DFT results

formula & space group & method & result \\
\hline
SnAgBaLiS$_{4}$ & I$\bar{4}$ & r2SCAN+rVV10 & magnetic moment 0.00 Bohr magnetons per atom \\
Ni$_{2}$GeSb & Pmmn & DFT-r2SCAN & volume per atom 15.4 Å³ per atom \\